rev-vdW-DF2//r²SCAN+rVV10 predicts that the reaction [C4H9S]* + MoCl5 → Cl* + [C4H9S]MoCl4 at a full inhibitor layer of butanethiol (bound by BuSH → C4H9S* + ½ H2; 6.1 per nm²), less one molecule per cell, on bare W(110) (1.48 nm² cell) (remark: not checked against measurements; from a constrained structure, not a true saddle; the reference layer relaxed to a lower form; the top may be a constrained point on the way into the layer) has a transition-state energy referenced to the reactants at infinite separation of -0.54 eV.

transition-state theory on optB88-vdW//r²SCAN+rVV10 gives the reaction O-H* + MoOCl4 → O-MoOCl3* + HCl on Si0.5Ge0.5(100), with OH on each dimer's Si and H on its Ge, on alternate sides of the row (1.22 nm² cell, gas at 10 Pa) (remark: r2SCAN+rVV10 missed its lab check on sticking probabilities; an electron probably moves on adsorption; one random arrangement of the alloy) a log10 of the net rate per site in s⁻¹ at 150 °C, ignoring competing reactions of 3.1, a log10 of the net rate per site in s⁻¹ at 250 °C, ignoring competing reactions of 4.1, a log10 of the net rate per site in s⁻¹ at 350 °C, ignoring competing reactions of 4.1 and a log10 of the net rate per site in s⁻¹ at 450 °C, ignoring competing reactions of 4.1.

transition-state theory on r²SCAN+rVV10 gives the reaction Hf(OiPr)4 → C12H27HfO4* + H* (by C-H scission, with the H going to the surface's N; Hf(OiPr)4 = tetraisopropoxohafnium) on bare cubic TaN(100), distorted (1.54 nm² cell, gas at 10 Pa) (remark: this method missed its lab check on sticking probabilities; a structure isn't fully relaxed; the ideal slab's distortion is peculiar to this cell; with estimated vibrations) a log10 of the forward prefactor in s⁻¹ at 250 °C, with the adsorbed state as the initial state of 12.1 and a decadic logarithm of the rate coefficient in s⁻¹ for reaction out of the adsorbed state at 250 °C of 0.0.

transition-state theory on optB88-vdW//r²SCAN+rVV10 gives the reaction Ru(cymene)(chd·H)* + H2 → RuH(cymene)(chd·H)* + H* (with that H on an atom that held the fragment) on amorphous SiO₂ surface with 4.1 OH per nm², after Ru(cymene)(chd) adsorption via H transfer from O-H* to chd, giving O-Ru(cymene)(chd·H)* (surface cell area 1.45 nm², p = 10 Pa) (remark: not checked against measurements; a by-product's leaving isn't counted; a lower path may exist; a product has no bond to the surface, and might desorb; one patch of a glass that a learned potential made; other bonds change too; the precursor's own reaction is doubtful; the product can fall back, so it assumes a further step that takes 1 s; the slab has a lower form) a log10 of the net rate per site in s⁻¹ at 150 °C, ignoring competing reactions of -9.3, a log10 of the net rate per site in s⁻¹ at 250 °C, ignoring competing reactions of -7.0, a log10 of the net rate per site in s⁻¹ at 350 °C, ignoring competing reactions of -6.8 and a log10 of the net rate per site in s⁻¹ at 450 °C, ignoring competing reactions of -7.3.

transition-state theory on HSE06-D3(BJ)//r²SCAN+rVV10 predicts that the reaction O-H* + Ru(EtCp)2 → O-Ru(EtCp)* + EtCpH (Ru(EtCp)2 = bis(ethylcyclopentadienyl)ruthenium) at a full inhibitor layer of ethanol (bound by EtOH + OH* → C2H5O* + H2O; 3.4 per nm²), less one molecule per cell, on amorphous MoO₃ slab with a surface OH density of 4.1 per nm², modeling the native oxide on molybdenum (surface cell area 1.46 nm², p = 10 Pa) (remark: not checked against measurements; a structure isn't fully relaxed; from a constrained structure, not a true saddle; one patch of a glass that a learned potential made; the adsorbed precursor is ionized, so this holds only at about one per cell; with estimated vibrations) has a log10 of the net rate per site in s⁻¹ at 150 °C, ignoring competing reactions of -12.8, a log10 of the net rate per site in s⁻¹ at 250 °C, ignoring competing reactions of -10.4 and a log10 of the net rate per site in s⁻¹ at 350 °C, ignoring competing reactions of -8.9.

transition-state theory on optB88-vdW//r²SCAN+rVV10 gives the reaction F* + MoCl5 → Cl* + MoFCl4 on TiN(111) fully covered by F atoms sitting where the next N layer would be (surface cell area 0.93 nm², p = 10 Pa) (remark: r2SCAN+rVV10 missed its lab check on sticking probabilities; an approximate top, which may be no true saddle; with estimated vibrations) a log10 of the net rate per site in s⁻¹ at 150 °C, ignoring competing reactions of -6.7, a log10 of the net rate per site in s⁻¹ at 250 °C, ignoring competing reactions of -5.7, a log10 of the net rate per site in s⁻¹ at 350 °C, ignoring competing reactions of -4.9 and a log10 of the net rate per site in s⁻¹ at 450 °C, ignoring competing reactions of -4.4.

transition-state theory on r²SCAN+rVV10 gives the reaction [C4H9S]* + AlH3(NMe3) → H* + [C4H9S]AlH2(NMe3) (AlH3(NMe3) = trihydrido(trimethylamine)aluminium) at a full inhibitor layer of butanethiol (bound by BuSH → C4H9S* + ½ H2; 5.7 per nm²) on clean (0001) facet of Ru (surface cell area 1.57 nm², p = 10 Pa) (remark: not checked against measurements; from a constrained structure, not a true saddle; other bonds change too; the top may be a constrained point on the way into the layer; with estimated vibrations) a log10 of the forward prefactor in s⁻¹ at 250 °C, with the adsorbed state as the initial state of 12.1 and a decadic logarithm of the rate coefficient in s⁻¹ for reaction out of the adsorbed state at 250 °C of -10.0.

ωB97M-V//r²SCAN+rVV10 gives the reaction [C6H5N]H* + Ru(EtCp)2 → [C6H5N]Ru(EtCp)* + EtCpH (Ru(EtCp)2 = bis(ethylcyclopentadienyl)ruthenium) at a full inhibitor layer of aniline (bound by aniline → C6H6N* + H*; 2.7 per nm²) on amorphous Al₂O₃ with no terminating surface groups (in-plane cell area 1.11 nm²) (remark: not checked against measurements; an unconfirmed saddle; one patch of a glass that a learned potential made) a transition-state energy referenced to the reactants at infinite separation of 2.73 eV and an ETS − EIS, with the adsorbed state as initial state (IS) of 4.29 eV.

transition-state theory on optB88-vdW//r²SCAN+rVV10 gives the reaction O-H* + HfCp(NMe2)3 → O-Hf(C5H5)(NMe2)2* + HNMe2 (HfCp(NMe2)3 = (cyclopentadienyl)tris(dimethylamido)hafnium) at a full inhibitor layer of benzotriazole (bound by benzotriazole + OH* → C6H4N3* + H2O; 4.2 per nm²) on a-HfO₂ (6.7 OH/nm²) (surface cell area 1.19 nm², p = 10 Pa) (remark: not checked against measurements; a surface atom is drawn up, over an unknown barrier; from a constrained structure, not a true saddle; one patch of a glass that a learned potential made; the final products' energy is unknown; with estimated vibrations) a log10 of the net rate per site in s⁻¹ at 150 °C, ignoring competing reactions of -45.9, a log10 of the net rate per site in s⁻¹ at 250 °C, ignoring competing reactions of -38.5 and a log10 of the net rate per site in s⁻¹ at 350 °C, ignoring competing reactions of -33.4.

transition-state theory on r²SCAN+rVV10 gives the reaction Ru(PhEt)(Et-chd) → Ru(Et-chd)* + PhEt* (Ru(PhEt)(Et-chd) = (1-ethyl-1,4-cyclohexadiene)(ethylbenzene)ruthenium) on bare Co(0001) (1.47 nm² cell, gas at 10 Pa) (remark: this method missed its lab check on sticking probabilities; from a constrained structure, not a true saddle; with estimated vibrations) a log10 of the rate constant of the reverse reaction in s⁻¹ at 250 °C of 4.0 and a log10 of the fraction of impinging molecules that react at 250 °C of 0.0.

rev-vdW-DF2//r²SCAN+rVV10 gives the reaction MoCl5 → MoCl4* + Cl* at a full inhibitor layer of butyltrihydroxysilane (bound by Si(nBu)(OH)3 → SiC4H11O3* + ½ H2; 5.2 per nm²), less one molecule per cell, on clean (110) facet of Mo (in-plane cell area 1.54 nm²) (remark: not checked against measurements; the reference layer relaxed to a lower form) an E(adsorbed products) − E(separated reactants) of -0.97 eV.

transition-state theory on optB88-vdW//r²SCAN+rVV10 gives the reaction HfCl4 → HfCl3* + Cl* at a full inhibitor layer of p-toluidine (bound by toluidine → C7H8N* + ½ H2; 4.0 per nm²) on clean (111) facet of Cu (surface cell area 1.48 nm², p = 10 Pa) (remark: not checked against measurements; from a constrained structure, not a true saddle; the inhibitors move aside, over an unknown barrier; the top may be a constrained point on the way into the layer; with estimated vibrations) a decadic logarithm of the rate coefficient in s⁻¹ for reaction out of the adsorbed state at 250 °C of 2.2.